crystal & space group & system & method & ⟨vF⟩ [×10⁵ m/s] \\
\hline
Au2Al & Pnma & r2SCAN structure, axes b < a < c & r2SCAN + SOC & 10.4 \\
YNiGa2 & Cmcm & r2SCAN structure, axes a < c < b & HSE06 & 6.67 \\
tetragonal SrNb4O6 & P4/mmm, no. 123 & relaxed using the r2SCAN functional & LAK & 4.97 \\
hexagonal Sc5Sn3 & P63/mcm, no. 193 & relaxed using the r2SCAN functional & HSE06 & 2.55 \\